Simulation summary

Rh2PuSi2 in No. 139, biaxially strained by +1% in the (100) plane | HSE06 (remark: not the ground state) | theoretical band gap E_g 0.00 eV
Mg2RhIn in Cmcm, +3.6% shear strain between [001] and [010] | PBEsol+DMFT | theoretical band gap E_g 0.00 eV